First-principles data

crystal & system & method & remark & result \\
\hline
dried non-crystalline SiO2 with strained, surface-exposed Si and free OH at an areal density of 1.4 nm⁻² & C atom (in C5H9O2; bonded to 3 H and C; one of 3 alike) of reacted tBuCOOH (split into C5H9O2 (on Si) and H (on O)), at a coverage of 0.69/nm² & PBEsol ΔSCF on r2SCAN+rVV10 geometries & not checked against measurements; one small patch, and a learned potential made the glass; the surface is metastable, as it has a lower form; other products may be lower & core-level C 1s binding-energy shift (relative to C bonded to 3 H and C in gaseous tBuCOOH, a mean over 3 such atoms) 0.08 eV \\
monoclinic HfO2 & C substituting for O adjacent to W substituting for Hf, charge +2, on the O site with 3 Hf at 2.04 to 2.14 Å, atom: C with 1 O at 1.48 Å, 1 W at 1.88 Å and 1 Hf at 2.33 Å, part of the defect & HSE06 ΔSCF on r2SCAN geometries & such values missed their lab check & ΔE_B(C 1s) relative to C_i (q = +4) -7.68 eV \\
bare cubic TaN(100), distorted & C atom (bonded to 3 H and C; one of 4 alike) of intact adsorbed SiH3(NiPr2), coverage 0.65 per nm² & PBEsol ΔSCF on r2SCAN+rVV10 geometries & not checked against measurements; the thin slab distorts; the surface is metastable, as it has a lower form; the slab is probably too thin, so it may be 0.4 eV off; at best metastable, as a reacted form is lower; the hole is probably overscreened in this small cell & E_B(C 1s) + Φ(adsorbate-free surface) − E_B(C 1s, C bonded to 3 H and C in SiH3(NiPr2) gas) -1.35 eV \\
gaseous hexafluorobutadiene (C4F6) & C atom (bonded to 2 F and C; one of 2 alike), isolated molecule & all-electron r2SCAN ΔSCF on r2SCAN+rVV10 geometries & - & XPS chemical shift of C 1s vs. C bonded to 4 H in CH4(g) 5.10 eV \\
4H-SiC(11-20)/SiO2 interface structure & C atom (bonded to 1 H at 1.09 Å and 3 Si at 1.85 to 1.88 Å; bonded to the added H; 2.2 Å into the 4H-SiC from the interface) at a Si vacancy with added 2 H (charge -1; spin moment 1 μB; 2.1 Å into the 4H-SiC from the interface) in a stack & HSE06 ΔSCF & atoms' shifts narrowly missed their lab check; one small model of the interface; the mean of any spin-split line & ΔE_B(C 1s) relative to the same atom in the defect-free system -0.63 eV \\
OH/H-terminated Si0.5Ge0.5(100) (OH on Si and H on Ge of each dimer, alternating sides along the row) & C atom (in C2H6In; bonded to 3 H and In; one of 2 alike) of the adsorbed product of the step O-H* + InMe3 → O-InMe2* + CH4, at a coverage of 0.82/nm² & HSE06 ΔSCF on r2SCAN+rVV10 geometries & not checked against measurements; one random arrangement of the alloy; the product may have lower forms & C 1s binding energy shift with respect to C bound to 3 H and one In in gaseous trimethylindium -0.81 eV \\
β-Si3N4(0001) with 6.0 NH2 and 6.0 NH per nm² & C atom (in C2H7NSi; bonded to 3 H and N; one of 2 alike) of the adsorbed product of the step N-SiH(NMe2)2* + H → N-SiH(NMe2)* + HNMe2 (earlier: SiH(NMe2)3 binds at N-H and loses NMe2 as HNMe2), coverage 0.67 per nm² & PBEsol ΔSCF on r2SCAN+rVV10 geometries & not checked against measurements; the product may have lower forms & ΔE_B(C 1s) relative to gas-phase 3DMAS (C bound to 3 H and N) -1.09 eV \\
hydroxylated (-111) surface of monoclinic ZrO2 with 4.5 bridging OH groups per nm² & C atom (bonded to 3 H and C; one of 2 alike) of intact adsorbed acetylacetone (enol), at a coverage of 0.75/nm² & r2SCAN ΔSCF on r2SCAN+rVV10 geometries & not checked against measurements; at best metastable, as a reacted form is lower; a bond of the surface opens & C 1s core-level shift relative to C bonded to 3 H and C in gas-phase Hacac, averaged over 2 such atoms -1.30 eV; initial-state part of the C 1s shift (relative to C bonded to 3 H and C in gaseous Hacac, a mean over 2 such atoms) -0.17 eV; final-state (screening) part of the C 1s shift (relative to C bonded to 3 H and C in gaseous Hacac, a mean over 2 such atoms) -1.13 eV \\